In$_3$Ag$_2$RuMg$_3$ in P$\bar{6}$2m, No. 189 | DFT-r2SCAN | spectral reflectance R(λ) at 450 nm 63 % | spectral reflectance R(λ) at 550 nm 57 % | spectral reflectance R(λ) at 633 nm 56 % | spectral reflectance R(λ) at 650 nm 57 %